Calculated properties

r²SCAN+rVV10 run on 2H-NbS2 finished: principal component of the electric field gradient at the niobium site = -6.88 ×10²¹ V/m², EFG asymmetry parameter η at the Nb site = 0.00, abs(C_Q) for Nb = 53.2 MHz, highest nuclear quadrupole resonance frequency of niobium = 8.87 MHz, principal component of the electric field gradient at the sulfur site = -1.57 ×10²¹ V/m², EFG asymmetry parameter η at the S site = 0.00
r²SCAN+U+rVV10 run on monoclinic AgCl6Tl2V [C2/m] finished: principal component of the electric field gradient at the thallium site = 0.70 ×10²¹ V/m², EFG asymmetry parameter η at the Tl site = 0.45, principal component of the electric field gradient at the silver site = -2.32 ×10²¹ V/m², EFG asymmetry parameter η at the Ag site = 0.09, principal component of the electric field gradient at the vanadium site = 6.98 ×10²¹ V/m², EFG asymmetry parameter η at the V site = 0.60
r2SCAN run on tetragonal CsF5H4 [I41/a] finished: principal component of the electric field gradient at the cesium site = 0.87 ×10²¹ V/m², EFG asymmetry parameter η at the Cs site = 0.00, abs(C_Q) for Cs = 0.072 MHz, highest nuclear quadrupole resonance frequency of cesium = 0.015 MHz, principal component of the electric field gradient at the hydrogen site = 2.91 ×10²¹ V/m², EFG asymmetry parameter η at the H site = 0.01
r2SCAN run on orthorhombic AsLaO2Ti [Cmcm] finished: principal component of the electric field gradient at the lanthanum site = 12.9 ×10²¹ V/m², EFG asymmetry parameter η at the La site = 0.56, abs(C_Q) for La = 64.3 MHz, highest nuclear quadrupole resonance frequency of lanthanum = 13.3 MHz, principal component of the electric field gradient at the titanium site = -14.6 ×10²¹ V/m², EFG asymmetry parameter η at the Ti site = 0.01
r2SCAN run on tetragonal HfNSc2Zn [P4/mmm] finished: principal component of the electric field gradient at the scandium site = -7.13 ×10²¹ V/m², EFG asymmetry parameter η at the Sc site = 0.27, abs(C_Q) for Sc = 37.9 MHz, highest nuclear quadrupole resonance frequency of scandium = 8.07 MHz, principal component of the electric field gradient at the hafnium site = -43.7 ×10²¹ V/m², EFG asymmetry parameter η at the Hf site = 0.00
r2SCAN run on tetragonal Au3Ba2SbSn4 [P-4m2] finished: principal component of the electric field gradient at the barium site = -2.90 ×10²¹ V/m², EFG asymmetry parameter η at the Ba site = 0.27, abs(C_Q) for Ba = 16.6 MHz, highest nuclear quadrupole resonance frequency of barium = 8.38 MHz, principal component of the electric field gradient at the antimony site = -19.5 ×10²¹ V/m², EFG asymmetry parameter η at the Sb site = 0.00
r²SCAN+U run on triclinic GaIn2MnO6 [P1] finished: principal component of the electric field gradient at the manganese site = -3.80 ×10²¹ V/m², EFG asymmetry parameter η at the Mn site = 0.20, abs(C_Q) for Mn = 30.3 MHz, highest nuclear quadrupole resonance frequency of manganese = 9.03 MHz, principal component of the electric field gradient at the gallium site = -6.32 ×10²¹ V/m², EFG asymmetry parameter η at the Ga site = 0.26
r2SCAN run on monoclinic Bi4Na2O7 [C2/c] finished: principal component of the electric field gradient at the sodium site = 2.01 ×10²¹ V/m², EFG asymmetry parameter η at the Na site = 0.09, abs(C_Q) for Na = 5.06 MHz, highest nuclear quadrupole resonance frequency of sodium = 2.53 MHz